First-principles data

wurtzite-phase AlN(0001) film with top and bottom NiAl(110) electrodes shorted together, monodomain ferroelectric 8 cation layers thick, CsCl-type NiAl constrained to its in-plane lattice, abrupt interfaces by r2SCAN+rVV10 (remark: this method missed its lab check; the electrode is strained by up to 6.0%; includes any change in the interface's bonding) => n-type Schottky barrier for P away from the electrode relative to P toward it -0.48 eV, ferroelectric modulation of the electron barrier height after scaling to a thick film (polarisation away from minus towards the electrode) -0.47 eV, effective screening length λ_eff -0.015 Å
loss of one O atom from adsorbed MoO2Br2 to the Mo(110) surface, leaving MoOBr2* and O*, at an oxygen precoverage of 6.2 atoms per nm², surface cell area 1.12 nm² by optB88-vdW//rev-vdW-DF2 (remark: the same calculation in rev-vdW-DF2 missed its lab check on clean surfaces' barriers; the layer rearranges into a higher form than its reference, and a lower one may exist) => transition-state energy relative to the gas-phase reactant -3.57 eV, ΔETS relative to the clean surface (gas-phase reference for both) 1.46 eV
wurtzite GaN (P63mc), Al on Ga's site next to interstitial H, charge +1 by r²SCAN (remark: such values missed their lab check, which had only other elements) => initial-state EB(defective) − EB(pristine) for Ga 2p, averaged over 2 atoms 2.6 Å from the defect center 0.43 eV, ΔEB(Ga 2p) w.r.t. perfect bulk (initial-state approx., 1 atom, 2.8 Å from defect center) 1.30 eV, initial-state EB(defective) − EB(pristine) for Ga 2p, averaged over 4 atoms 4.0 Å from the defect center 0.26 eV, ΔEB(Ga 2p) w.r.t. perfect bulk (initial-state approx., 1 atom, 4.7 Å from defect center) 0.53 eV, ΔEB(Ga 2p) w.r.t. perfect bulk (initial-state approx., 1 atom, 5.3 Å from defect center) 0.53 eV
the gas-phase protolysis Zn(C2H5)2 + CH3CH(CH3)OH → Zn(CH3CH(CH3)O)(C2H5) + C2H6 by PW6B95-D3(BJ)//ωB97X-D3(BJ) (remark: the same calculation in ωB97M-V missed its lab check on activation energies) => activation enthalpy ΔH‡ at 298 K for the singlet pathway from isolated reactants 58.2 kJ/mol
a single Cu adatom on Co(0001) with Si in a quarter of its top layer by transition-state theory on r2SCAN+rVV10 with RPBE's prefactor (remark: not checked against measurements; the added element's arrangement is assumed; only a scale, as the barrier is under 3 kT) => rate constant k_hop(400 °C) per path, easiest direction 1.4e+11 s⁻¹
unsupported 2-cation-layer Hf0.5Zr0.5O2 (211) slab cleaved from the antipolar Pbca phase, indices defined for lattice constants 10.0, 5.2, 5.1 Å, hafnium and zirconium occupying alternate planes, nothing adsorbed by r2SCAN on r2SCAN+rVV10 geometries (remark: not checked against measurements) => relative energy of the parent bulk polymorph, referenced to bulk monoclinic P21/c 40.9 meV per cation
gaseous Mo(CF3)F5, name: pentafluoro(trifluoromethyl)molybdenum by binary-encounter-Bethe (BEB) theory on Hartree-Fock orbitals with an ωB97M-V threshold (remark: not checked against measurements; Hartree-Fock's electronic state may differ from DFT's) => total cross section for ionization by electron impact at 15 eV 0.145 Å², total cross section for ionization by electron impact at 20 eV 0.589 Å², total cross section for ionization by electron impact at 30 eV 3.82 Å², total cross section for ionization by electron impact at 50 eV 8.10 Å², total cross section for ionization by electron impact at 70 eV 10.2 Å², total cross section for ionization by electron impact at 100 eV 11.4 Å²
Si0.5Ge0.5(100)-(2×1), with one H on each dimer atom, etch step H2O2(g) → H2O (near the surface, with no covalent bond to it) + O (on the site's own Ge and its neighbour Si), with the surface's Ge-Si (the named bond) parted (the first reaction of H2O2 near the Ge-Si dimer bond of (*Si)2(*SiH)GeH), at a site where one Si atom starts bonded to H at 1.49, Ge at 2.38, Ge at 2.39, Ge at 2.44 Å, 1.22 nm² cell by HSE06-D3(BJ)//r2SCAN+rVV10 with a ωB97M-V cluster correction (remark: not checked against measurements; one random arrangement of the alloy) => reactant adsorption energy before reaction (negative means binding) -0.24 eV, E(product) − E(separated reactants) -4.80 eV
amorphous Al2O3 with 7.2 OH/nm², reaction [C4H7O2]* + Mo(CO)6 → [C4H7O2]Mo(CO)5* + CO at a full inhibitor layer of butanoic acid (bound by nPrCOOH + OH* → C4H7O2* + H2O; 4.5 per nm²), less one molecule per cell,, 1.11 nm² supercell by rev-vdW-DF2//r2SCAN+rVV10 (remark: not checked against measurements; one patch of a glass that a learned potential made; the reference layer relaxed to a lower form; the slab has a lower form) => energy change of reaction from isolated reactants to adsorbed products 0.60 eV, reaction energy between isolated reactants and isolated products 0.63 eV
the gas-phase reaction [Zn(SMe)2]2 → 2 Zn(SMe)2 by PBE0-D3(BJ) (remark: not checked against measurements) => enthalpy of dissociation at 298 K 140.0 kJ/mol, ΔS of reaction at T = 298 K and p = 1 bar 188 J/(mol K)
an adatom of N on free-standing monolayer InSe by r2SCAN+rVV10 (remark: the same atoms are lower as another defect; such values missed their lab check) => transition level ε(1+/0) measured from the VBM 0.21 eV, transition level ε(1+/0) measured down from the CBM 1.86 eV, charge-state transition energy E(+1/0) on the absolute vacuum scale -6.06 eV, transition level ε(0/1-) measured from the VBM 1.90 eV, transition level ε(0/1-) measured down from the CBM 0.17 eV, charge-state transition energy E(0/-1) on the absolute vacuum scale -4.37 eV
bare rutile TiO2(110), ordered monolayer of the thiol C18H38S (R-SH → RS* + H*, R = octadecyl, H* on a surface anion), surface density 2.61 molecules per nm², 1 in each cell by rev-vdW-DF2 (remark: sensitive to the slab's thickness) => number of gauche defects in the chains 0 per cell, avg. no. of bonds to substrate 1 per molecule, S(molecule)–Ti(surface) bond length 2.41 Å
diamond cubic Si, O–In complex (O_i–In_Si), q = 0, point group Cs by HSE06 at r2SCAN's lattice => ⟨d(O–Si)⟩ (defect O, 2 neighbors, 64-site cell, 1 k-point) 1.627 Å
an extra Cu atom in amorphous Si4O5N2, mean over cells' lowest sites by PBEsol on r2SCAN geometries (remark: not checked against measurements; a learned potential made the glass; a charge between them is left out, as it didn't stay on the guest) => transition level ε(1+/1-) measured from the VBM 2.28 eV
WSi2 (I4/mmm), Ag migration by the vacancy mechanism, on W's site, paired with a vacancy of W by r²SCAN (remark: not checked against measurements; an upper bound; activation energies built on it missed their lab check) => activation energy for migration within the (001) plane 7.13 eV, Em (3D), upper bound 8.09 eV, highest transition-state energy among the impurity hops, referenced to the ground-state impurity–vacancy complex 3.03 eV
single gas-phase pair of neutral Ni and Hg atoms, lowest potential curve found, separated-atom asymptote set to zero by scalar-relativistic PBE0 (remark: not checked against measurements) => interaction energy ΔE_int at 0.8 Å 464.1 eV, interaction energy ΔE_int at 0.9 Å 283.8 eV, interaction energy ΔE_int at 1 Å 178.7 eV, interaction energy ΔE_int at 1.1 Å 114.6 eV, interaction energy ΔE_int at 1.2 Å 74.16 eV, interaction energy ΔE_int at 1.3 Å 47.82 eV
N occupying the oxygen site in amorphous 3:1:1 In-Ga-Zn oxide, O site, d(In–O) = 2.06, 2.06, 2.17 Å in the defect-free cell, EF = E_CBM, chemical potentials from ½N2 and ½O2 by HISS (remark: a learned potential made the glass; not checked against measurements, and a related check on crystals missed; one site in one model) => E^f (q = +1) 5.46 eV, E^f (q = -1) 3.58 eV
Cl segregant at the Ta-terminated Ir(111)/WC-type TaN(0001) coincidence interface, solute replacing Ir, d = 0.9 Å from the interface plane, solute density 1/1.02 nm⁻², coincidence cell 16:13, twist 13.9°, ε(TaN) = 2.7%, 2.7% by r²SCAN (remark: not checked against measurements; an idealized interface, with no sites tried inside the TaN) => segregation energy from substitutional solution in bulk iridium (negative when the solute is bound) -1.29 eV
the aqueous cleavage of the Ga-As bond of Ga(OH)2(H2O)-AsH2 (a cluster model of GaAs) by water (helped by NH3), 3 further explicit waters, etchant at 1 mol/L, hydrolysis by PBE0-D3(BJ)/SMD//B3LYP-D4 (remark: this method missed its lab check; the metal has fewer neighbors than in many solids, so may react far more easily than its film; the metal may hold too few waters; ωB97M-V's barriers on metals are below measured ones) => ΔG‡(25 °C, largest rise from reactants or any earlier minimum, incl. off-path) 84.8 kJ/mol, log10 k (Eyring, per bond, k in s⁻¹, 25 °C, 1 M etchant) -2.1
fourth transition state in the aqueous cleavage of the Si-N bond of Si(CH3)(NH2)2-NHSiH3 (a cluster model of SiCN) by HF2⁻, 3 further explicit waters, etchant at 1 mol/L, associative path; at this point: Si-N breaks by B3LYP-D4/C-PCM => Si–N_LG distance (LG: leaving group) 2.524 Å, imaginary frequency magnitude 101 cm⁻¹
substitutional Cu at the Ru site 1.3 Å below the Al-terminated RuAl(100) surface by BEEF-vdW on rescaled rev-vdW-DF2 geometries (remark: the same calculation in rev-vdW-DF2 missed its lab check on pure metals) => E_sub (Cu replacing Ru, solid Cu and Ru as references) 0.84 eV, energy of the impurity at this site relative to the same kind of site 4.3 Å deep (negative means more stable here) 0.59 eV
HfO2 (P42/nmc), Nb on Hf's site by DD-RSH-CAM (remark: less sure for a partly filled d or f shell; this method missed its lab check) => transition level ε(1+/0) measured from the VBM 4.60 eV, transition level ε(1+/0) measured down from the CBM 2.72 eV, transition level ε(0/1-) measured from the VBM 5.06 eV, transition level ε(0/1-) measured down from the CBM 2.25 eV
gaseous TiF2(NH3), name: amminedifluorotitanium by binary-encounter-Bethe (BEB) theory on Hartree-Fock orbitals with an ωB97M-V threshold (remark: not checked against measurements; Hartree-Fock's electronic state may differ from DFT's) => maximum total electron ionization cross section σ_max 8.21 Å², incident electron energy at maximum ionization cross section 101 eV
F on O's site in amorphous In-Ga-Zn oxide (In:Ga:Zn = 3:1:2), at an O site originally bonded to Ga at 1.85 Å, Zn at 2.02 Å, Zn at 2.05 Å, In at 2.11 Å, Fermi level at the conduction band minimum, against ½F2 and ½O2 by HISS (remark: a learned potential made the glass; not checked against measurements; one site in one model) => E^f (q = +1) -0.52 eV
quartz (SiO2) (P3_221), vacancy–vacancy complex (Va_Si–Va_O), charge -1, spin 1/2, about C1 symmetry, nucleus: Si with 4 O at 1.60 to 1.62 Å, 6.52 Å from the atom with the most spin by PBEsol on HSE06 geometries (remark: the isotropic part lacks core polarization) => ²⁹Si isotropic hyperfine coupling constant -2.44 MHz, silicon-29 dipolar hyperfine coupling constant (A∥ − A_iso)/2 -0.52 MHz
HBr adsorption on clean P6_3mc ZnO(10-10), molecular adsorption, coverage 0.75 nm⁻² by RPBE-D3//r2SCAN+rVV10 (remark: not checked against measurements; at best metastable, as a reacted form is lower in r2SCAN+rVV10) => energy of adsorption, negative when adsorption is favorable -0.51 eV
SiH3(ads) on Si-terminated t-MoSi2(112) (O precoverage = 7.3 nm⁻²), surface cell area 1.24 nm² by rev-vdW-DF2 (remark: the surface itself rearranges; the layer rearranges into a lower form than its reference; the layer has a lower arrangement that the search missed; may include a further rebuilding of the surface) => net charge of the adsorbed species by Bader analysis 0.11 e, change in work function due to adsorption -0.01 eV, highest harmonic vibrational frequency of the adsorbate 2164 cm⁻¹
gas-phase reaction CH3Cl → CH3 + Cl by PBE0-D3(BJ) => d(C-Cl) to the leaving ligand in the reactant 1.774 Å, sum of Wiberg-Mayer bond orders to the leaving ligand 1.01, relaxed stretching force constant of the bond being broken 321 N/m, q_Bader(LG), reactant (LG = leaving group) -0.28 e, ΔE_elec for dissociation into unrelaxed fragments 393 kJ/mol
MoOBr4 adsorbed on Si-terminated Mo3Si(110) by rev-vdW-DF2 => longest intra-adsorbate Mo-Br bond length 2.76 Å, Mo–O bond length in the adsorbate 2.12 Å
monolayer MoS2 with 11.5 Cl per nm² adsorbed, removal of one surface atom as SCl2(g), 1.40 nm² surface cell by RPBE//r2SCAN+rVV10 (remark: not checked against measurements; a rebuilt layer, which a real surface needn't reach; an upper bound) => minimum removal energy over the sites sampled, any ligands coming from the surface -0.11 eV
a-InGaZnO (In:Ga:Zn = 1:1:4), O atom (neighbours Zn at 2.01 Å (which has 4 O), Zn at 2.02 Å (4 O), Zn at 2.05 Å (4 O), Zn at 2.07 Å (4 O); 1.93 Å from the defect) at an O vacancy (charge +2; the missing O was bonded to 4 Zn; nearest metals Zn at 2.0 Å, Zn at 2.1 Å, Zn at 2.2 Å, Zn at 2.8 Å and Zn at 3.3 Å) by HSE06 on r2SCAN geometries (remark: such values missed their lab check; a learned potential made the glass) => nuclear quadrupole coupling constant C_Q of ¹⁷O 1.21 MHz, quadrupolar asymmetry parameter ηQ 0.62
O vacancy near the interface of monoclinic ZrO2 with its (001) face on amorphous SiO2, depth 1.5 Å into m-ZrO2 measured from interface 1, 3 Zr neighbours by HSE06 (remark: one site in one model; one charge is only metastable; this method missed its lab check) => ε(-1/-2) − E_VBM (monoclinic ZrO2) 5.50 eV, energy of the monoclinic ZrO2 CBM above the (-1/-2) defect transition level -0.30 eV, E(-1/-2) − EV, with EV of amorphous SiO2 6.04 eV, EC − Et (-1/-2, a-SiO2) 1.43 eV